Simulation summary

At the r2SCAN+rVV10 level, polar orthorhombic HfO2 (space group Pca2_1) with 6.25% of the cations replaced by Al and 3.12% of the anions replaced by H (cell relaxed to zero stress, single Hf30Al2O62H2 SQS, lowest-energy polarization inversion path found with no imposed uniformity, 32 f.u.) (remark: not checked against measurements) shows a switching barrier Eb of 63.5 meV per formula unit.
According to HSE06 on r2SCAN+rVV10 geometries, polar orthorhombic (Pca21) HfO2 with Al on 6.25% of the cation sites and W on 3.12% of the cation sites (stress-free cell, one SQS of composition Hf29Al2WO64, uniform +P to -P reversal, polar ↔ spacer layers) (remark: not checked against measurements; may be too low, as this method's own top may lie elsewhere) has a switching barrier Eb of 7.0 meV per formula unit.
According to DFT-LDA, Pca2₁ Hf0.5Zr0.5O2 with 6.25% Ba on cation sites, compensated by vacancies on 3.12% of O sites (biaxially strained (+2%) (111) film, single Hf15Zr15Ba2O62 SQS, coherent polarization reversal, O-crossing path through Pbcm (cation planes traversed)) (remark: not checked against measurements; the polar phase is strongly distorted) has a switching barrier Eb of 140.5 meV per formula unit, a relative energy of the reversed state (initial state = 0, dopants not redistributed) of 11.5 meV per formula unit and a half the switched polarization along c of 70.6 μC cm⁻².
According to HSE06 on r2SCAN+rVV10 geometries, Pca2₁ Hf0.5Zr0.5O2 with 3.12% Zn on cation sites, compensated by vacancies on 1.56% of O sites ((111) layer, +2% biaxial strain, one quasi-random Zr16Hf15ZnO63 structure, lowest polarization-inversion path found with no constraint on the path, 32 formula units) (remark: not checked against measurements) has a switching barrier Eb of 23.9 meV per formula unit.